Task: estimate the optB88-vdW on rev-vdW-DF2 geometries result for an ordered monolayer of the phosphonic acid C11H23O3P (R-PO(OH)2 → RPO3H* + ½ H2, R = undec-10-enyl) on bare Cu(111) (5.21 molecules per nm², 2 per cell) (remark: not checked against measurements; noisy by about 0.05 eV).
Answer: WF of the uncoated surface 5.09 eV